Computed values

Q: What does r2SCAN meta-GGA give for Zn$_{2}$SnO$_{4}$ (P$_{4122}$) doped to 3.1×10²¹ cm⁻³ with Ce on the Sn sublattice (25% of sites) (periodic array of neutral dopants, at the undoped r2SCAN lattice, site symmetry 2) (remark: not checked against measurements)?
A: The mean nearest-neighbor distance of Ce is 2.231 Å, the shortest nearest-neighbor distance of Ce is 2.134 Å, the longest nearest-neighbor distance of Ce is 2.306 Å, the displacement of Ce from the lattice site is 0.17 Å and the mean nearest-neighbor distance of the replaced atom in the undoped host is 2.076 Å.